First-principles data

| compound | symmetry | system | functional | remark | result |
|---|---|---|---|---|---|
| ordered Sr1.25Ca0.75Si | Pm | hole carriers | HSE06+SOC | - | Seebeck coefficient at 300 K and a carrier concentration of 1e+18 cm⁻³ 512 μV K⁻¹; Seebeck coefficient at 300 K and a carrier concentration of 1e+19 cm⁻³ 317 μV K⁻¹; Seebeck coefficient at 300 K and a carrier concentration of 1e+20 cm⁻³ 147 μV K⁻¹; Seebeck coefficient at 300 K and a carrier concentration of 1e+21 cm⁻³ 49 μV K⁻¹ |
| strontium selenate | Cmcm | - | r2SCAN | - | root-mean-square displacement of Sr along one axis at 298 K 0.096 angstrom; root-mean-square displacement of Se along one axis at 298 K 0.090 angstrom; root-mean-square displacement of O along one axis at 298 K 0.128 angstrom |
| ordered Ba0.25Sr0.25Ca0.5Te | P2/m | - | r2SCAN+rVV10 | - | root-mean-square displacement of calcium atoms along a at 298 K 0.115 angstrom; u_rms(Ca) along b at 298 K 0.113 angstrom; rms displacement of Ca along c at 298 K 0.111 angstrom; root-mean-square displacement of tellurium atoms along a at 298 K 0.106 angstrom; u_rms(Te) along b at 298 K 0.105 angstrom; rms displacement of Te along c at 298 K 0.105 angstrom |
| Cs4Mn2PdF12 | I41/amd | - | r2SCAN+U | - | mean force-constant self-term for Cs 38 N/m; mean force-constant self-term for Mn 430 N/m; mean force-constant self-term for Pd 330 N/m; mean force-constant self-term for F 108 N/m |
| Ruddlesden-Popper Sr3Fe2O6 | I4/mmm | - | r2SCAN+U | - | ΔE_hull 0.0 meV atom⁻¹; ρ 5.14 g/cm^3 |
| CdIn4As4Se | R3m | at 300 K | r2SCAN+rVV10 | - | lattice thermal conductivity κL of an individual 100 nm crystallite along the a axis 4.9 W m-1 K-1; b-axis lattice thermal conductivity of a single 100 nm grain 4.9 W m-1 K-1; c-axis lattice thermal conductivity of a single 100 nm grain 2.7 W m-1 K-1 |
| Ag9BS6 | P1 | - | HSE06+SOC | - | intrinsic conductivity normalised by the relaxation time τ at 900 K 0.0067 ×10¹⁸ per Ω m s |
| Mn2RhSe4 | Cm | at 600 K | r2SCAN | - | phonon frequency at which cumulative κ_lat reaches 50% of the total 48 cm^-1; phonon frequency at which cumulative κ_lat reaches 90% of the total 102 cm^-1 |
| Ca4BiAsO | I4mm | hole carriers | r2SCAN+SOC | - | Seebeck coefficient at 900 K and a carrier concentration of 1e+18 cm⁻³ 556 μV K⁻¹; Seebeck coefficient at 900 K and a carrier concentration of 1e+19 cm⁻³ 365 μV K⁻¹; Seebeck coefficient at 900 K and a carrier concentration of 1e+20 cm⁻³ 187 μV K⁻¹; Seebeck coefficient at 900 K and a carrier concentration of 1e+21 cm⁻³ 82 μV K⁻¹ |
| Ag5AuF4 | Cm | - | r2SCAN | - | largest longitudinal component of the piezoelectric stress tensor in any direction 0.15 C/m2; largest longitudinal piezoelectric modulus d 5.5 pC/N; maximum piezoelectric strain constant in shear 9.7 pC/N; absolute value of the hydrostatic piezoelectric modulus dh 0.6 pC/N; maximum longitudinal g coefficient 52.4 mV m/N; square of the maximum thickness-mode electromechanical coupling factor 0.2 % |
| Ca10V6O25 | P-6 | - | r2SCAN | - | ν of the strongest IR band 826 cm^-1; band strength A of the most intense IR absorption 8166 km/mol; total IR intensity 28482 km/mol; highest polar LO phonon frequency 934 cm^-1 |
| brannerite-type zinc metavanadate | - | electron carriers | r2SCAN+SOC | - | Seebeck coefficient at 900 K and a carrier concentration of 1e+18 cm⁻³ -892 μV K⁻¹; Seebeck coefficient at 900 K and a carrier concentration of 1e+19 cm⁻³ -694 μV K⁻¹; Seebeck coefficient at 900 K and a carrier concentration of 1e+20 cm⁻³ -495 μV K⁻¹; Seebeck coefficient at 900 K and a carrier concentration of 1e+21 cm⁻³ -297 μV K⁻¹ |
| orthorhombic lead(II) bromide | - | - | r2SCAN+rVV10 | - | percent a-axis strain at 1% volumetric strain 0.42; percentage b-axis strain at 1% volumetric strain 0.13; Δc/c (%) per 1% ΔV/V 0.44 |
| zinc-blende GeSi | F-43m | holes | r2SCAN+SOC | The undoped crystal's own electrons and holes change the coefficient by 10 μV/K or more up to 10¹⁹ per cm³ at 900 K, and the second set's often at heavier doping and lower temperature too. Those values hang on the gap, and on giving electrons and holes the same relaxation time. r2SCAN usually makes a gap too narrow. HSE06 gives these bands a gap of 1.04 eV | peak τ-scaled power factor σS²/τ at 300 K under the constraint abs(S) ≥ 100 μV K⁻¹ 9.4 ×10¹⁰ W/(m K² s) |
| Li3PrBi2 | P-3m1 | - | HSE06 | - | S_undoped(300 K) -9 μV K⁻¹; S_undoped(600 K) -6 μV K⁻¹; S_undoped(900 K) -2 μV K⁻¹ |
| strontium polonide | Fm-3m | at 300 K | r2SCAN+rVV10 | - | third- to second-order force ratio F3/F2 in percent at classical thermal displacements 20; four-phonon scattering as a percentage of all scattering of heat-carrying phonons 14; percentage of lattice thermal conductivity from wave-like tunnelling 1 |